crystal; space group; system; method; remark; result
tetragonal Nb6PdV (100); No. 139; 4.6-Å-thick slab; optB88-vdW; -; computed Eg 0.00 eV
orthorhombic AsIn2N; No. 26; -; r2SCAN; -; "lattice parameter a 3.908 Å; cell parameter along the b axis 6.791 Å; length of lattice vector c 6.397 Å"
trigonal PPd6Sn2; No. 157; arsenic-on-tin substitution, site fraction 1/12; optPBE-vdW; doubtful: it includes the strain energy of another functional's geometry; substitutional energy 0.78 eV
L12 CrPt3; Pm-3m; Nb substituting for Cr, 1 in 8; MACE-MPA-0 (machine-learned potential); -; substitutional energy -1.50 eV